Formula, Symmetry, Method, Result
hexagonal B1 Pd4 Sr1, "P6/mmm, #191", r2SCAN, Pd–B nearest-neighbor distance 2.17 angstrom; NN Pd–Pd separation 2.77 angstrom; Sr–Pd nearest-neighbor distance 3.13 angstrom
CsNaSr2Cl6, R3, r2SCAN+rVV10, energy above the convex hull 79 meV atom⁻¹; cohesive energy 3.96 eV per atom; density ρ 2.80 g cm⁻³
tetragonal Cu1 Hf1 Pd14, "P4/mmm, #123", r2SCAN, real dielectric function ε1(633 nm) -13; imaginary part of the dielectric constant at a wavelength of 633 nm 18
Ca2Ni3Ga4, Fmmm, r2SCAN, real dielectric function ε1(633 nm) -11; imaginary part of the dielectric constant at a wavelength of 633 nm 19